Computed values

Crystal  Symmetry  Theory  Remark  Mixing energy relative to LiGaSe₂ and LiGaTe₂ in the P4̄m2 structure [meV per atom]
Li₂Ga₂Te₃Se  Fmm2, no. 42  r2SCAN+rVV10  doubtful: it includes the strain energy of another functional's geometry  7.660